Calculated properties

## CaSr2Se3 (Immm, #71)
r²SCAN+rVV10 results
average phonon frequency of the Sr atoms: 122 cm^-1
average phonon frequency of the Ca atoms: 162 cm^-1
average phonon frequency of the Se atoms: 125 cm^-1